DFT (r2SCAN) gives LaZnSb2 (P4/nmm, #129) a magnetic moment per atom of 0.00 μB/atom.
r2SCAN+rVV10 gives CsMn2NS (I4mm, #107) a density of 4.82 g/cm3, a decomposition energy ΔEd (compound minus competing phases) of 168 meV atom⁻¹ and an atomisation energy per atom of 3.95 eV per atom.